Computed values

Crystal & Space group & Method & Remark & Result \\
\hline
Rh2Ge3Te3 & R-3, no. 148 & r²SCAN+rVV10 & - & smallest principal value of the conduction-band effective mass tensor 0.95 mₑ; m*e along the heaviest axis 1.16 mₑ; energy separation to the next conduction band at the CBM 0.24 eV; minimum energy separation to the next conduction band for states near the CBM 0.00 eV; energy of the lowest opposite-spin conduction state above the conduction band minimum 0.00 eV; effective hole mass mh* along the direction of smallest mass 0.19 mₑ \\
Cu18MnIn9Ga7HfO36 & P3m1, no. 156 & r²SCAN & - & smallest principal value of the conduction-band effective mass tensor 0.51 mₑ; m*e along the heaviest axis 0.56 mₑ; energy separation to the next conduction band at the CBM 1.15 eV; minimum energy separation to the next conduction band for states near the CBM 0.92 eV; energy of the lowest opposite-spin conduction state above the conduction band minimum 0.01 eV; effective hole mass mh* along the direction of smallest mass 13.59 mₑ \\
Cs8Zn11GeS16 & P1 & r²SCAN & - & smallest principal value of the conduction-band effective mass tensor 0.79 mₑ; m*e along the heaviest axis 1.09 mₑ; energy separation to the next conduction band at the CBM 0.41 eV; minimum energy separation to the next conduction band for states near the CBM 0.35 eV; energy of the lowest opposite-spin conduction state above the conduction band minimum 0.00 eV; effective hole mass mh* along the direction of smallest mass 6.01 mₑ \\
AlCrO3 & R3c & r²SCAN & - & smallest principal value of the conduction-band effective mass tensor 2.59 mₑ; m*e along the heaviest axis 4.25 mₑ; energy separation to the next conduction band at the CBM 0.47 eV; minimum energy separation to the next conduction band for states near the CBM 0.29 eV; energy of the lowest opposite-spin conduction state above the conduction band minimum 0.37 eV; effective hole mass mh* along the direction of smallest mass 3.64 mₑ \\
Ti15Sn4WO40 & P1, no. 1 & r²SCAN & - & smallest principal value of the conduction-band effective mass tensor 1.15 mₑ; m*e along the heaviest axis 8.38 mₑ; energy separation to the next conduction band at the CBM 0.18 eV; minimum energy separation to the next conduction band for states near the CBM 0.06 eV; energy of the lowest opposite-spin conduction state above the conduction band minimum 0.00 eV; effective hole mass mh* along the direction of smallest mass 12.97 mₑ \\
AgAlO2 & P63/mmc, no. 194 & r²SCAN & - & smallest principal value of the conduction-band effective mass tensor 0.27 mₑ; m*e along the heaviest axis 1.06 mₑ; energy separation to the next conduction band at the CBM 1.69 eV; minimum energy separation to the next conduction band for states near the CBM 1.44 eV; energy of the lowest opposite-spin conduction state above the conduction band minimum 0.00 eV; effective hole mass mh* along the direction of smallest mass 2.60 mₑ \\
LaAgO2 & R-3m, no. 166 & r²SCAN & - & smallest principal value of the conduction-band effective mass tensor 0.63 mₑ; m*e along the heaviest axis 0.98 mₑ; energy separation to the next conduction band at the CBM 2.07 eV; minimum energy separation to the next conduction band for states near the CBM 1.94 eV; energy of the lowest opposite-spin conduction state above the conduction band minimum 0.00 eV; effective hole mass mh* along the direction of smallest mass 3.30 mₑ \\
Pb17BiTi6O36 & Cm, no. 8 & r²SCAN+rVV10 & - & smallest principal value of the conduction-band effective mass tensor 1.60 mₑ; energy separation to the next conduction band at the CBM 0.65 eV; minimum energy separation to the next conduction band for states near the CBM 0.65 eV; energy of the lowest opposite-spin conduction state above the conduction band minimum 0.00 eV; effective hole mass mh* along the direction of smallest mass 4.47 mₑ; energy separation to the next band at the valence band maximum 0.06 eV \\
NaDyO2 & R-3m, no. 166 & r²SCAN & - & smallest principal value of the conduction-band effective mass tensor 0.43 mₑ; m*e along the heaviest axis 0.48 mₑ; energy separation to the next conduction band at the CBM 2.09 eV; minimum energy separation to the next conduction band for states near the CBM 1.93 eV; energy of the lowest opposite-spin conduction state above the conduction band minimum 0.00 eV; effective hole mass mh* along the direction of smallest mass 2.63 mₑ \\
AgBe2AlO4 & R-3m & a calculation of effective masses (r²SCAN on HSE06's structure, without spin-orbit coupling) & - & smallest principal value of the conduction-band effective mass tensor 0.73 mₑ; m*e along the heaviest axis 2.55 mₑ; m*_DOS,e 1.47 mₑ; energy separation to the next conduction band at the CBM 3.60 eV; minimum energy separation to the next conduction band for states near the CBM 3.36 eV; energy of the lowest opposite-spin conduction state above the conduction band minimum 0.00 eV \\
Cu3Ga3Si5P8S4 & I-4, no. 82 & a calculation of effective masses (r²SCAN on HSE06's structure, without spin-orbit coupling) & - & smallest principal value of the conduction-band effective mass tensor 0.35 mₑ; m*e along the heaviest axis 9.78 mₑ; m*_DOS,e 1.02 mₑ; energy separation to the next conduction band at the CBM 0.04 eV; minimum energy separation to the next conduction band for states near the CBM 0.03 eV; energy of the lowest opposite-spin conduction state above the conduction band minimum 0.00 eV \\
Ba4Mn4MoO3(PO4)(P2O7)3 & P1, no. 1 & r²SCAN+U & or more & smallest principal value of the conduction-band effective mass tensor 50.00 mₑ; m*e along the heaviest axis 50 mₑ; effective hole mass mh* along the direction of smallest mass 50.00 mₑ; hole effective mass in the heaviest direction 50 mₑ \\
AgGa6Br6Cl5 & P1, no. 1 & r²SCAN & - & smallest principal value of the conduction-band effective mass tensor 0.31 mₑ; m*e along the heaviest axis 1.72 mₑ; energy separation to the next conduction band at the CBM 1.50 eV; minimum energy separation to the next conduction band for states near the CBM 1.28 eV; energy of the lowest opposite-spin conduction state above the conduction band minimum 0.00 eV; effective hole mass mh* along the direction of smallest mass 0.48 mₑ \\
(AsH3)(H2S)7(As4S4)4 & P1, no. 1 & r²SCAN+rVV10 & - & smallest principal value of the conduction-band effective mass tensor 1.09 mₑ; m*e along the heaviest axis 10.25 mₑ; energy separation to the next conduction band at the CBM 0.14 eV; minimum energy separation to the next conduction band for states near the CBM 0.04 eV; energy of the lowest opposite-spin conduction state above the conduction band minimum 0.00 eV; effective hole mass mh* along the direction of smallest mass 1.42 mₑ \\
Ag16Cd7PdSi8Se24S8 & Cm, no. 8 & r²SCAN & - & smallest principal value of the conduction-band effective mass tensor 0.57 mₑ; m*e along the heaviest axis 1.17 mₑ; energy separation to the next conduction band at the CBM 1.92 eV; minimum energy separation to the next conduction band for states near the CBM 1.61 eV; energy of the lowest opposite-spin conduction state above the conduction band minimum 0.00 eV; effective hole mass mh* along the direction of smallest mass 0.61 mₑ \\